EAM (force field) gives AuPd3 in Cmmm, No. 65 (external pressure of 1.5 GPa) an average volume per atom of 15.2 Å^3/atom.

hybrid DFT (HSE06) gives SrY2S3 in P-3m1 (started as P-3m1 (form 1)) a calculated band-gap energy of 0.00 eV.

hybrid DFT (HSE06) gives ordered TiCuGe0.5Si0.5Sb in P-4m2, No. 115 a ΔEf of -0.33 eV/atom.

BEEF-vdW gives ordered W0.125Mo0.875 in Fm-3m, No. 225 a DOS within ~0.2 eV of EF of 1.325 states/eV per atom.